* GaN, lithium-for-gallium substitution adjacent to a calcium-for-gallium substitution: HSE06 hybrid DFT binding energy (positive if they attract) (Ca_Ga(-1) + Li_Ga(-1) → Ca_Ga–Li_Ga(-2)) 0.06 eV, binding energy (positive if they attract) (Ca_Ga(-1) + Li_Ga(-2) → Ca_Ga–Li_Ga(-3)) -0.94 eV